| compound | symmetry | lab value | theory | remark | result |
|---|---|---|---|---|---|
| NiAs-type AlP | P63/mmc | AlP (F-43m): formation enthalpy = -166.5 kJ/mol, or -0.8628 eV/atom (single crystal, 298 K) | PBEsol | - | formation energy from the elements -0.41 eV/atom |
| V2Pd | P4/nmm | - | r²SCAN | doubtful: two programs disagree under PBEsol | real part of the complex refractive index at 589 nm 3.554; k (589 nm) 4.287; real part of the complex refractive index at 193 nm 0.939 |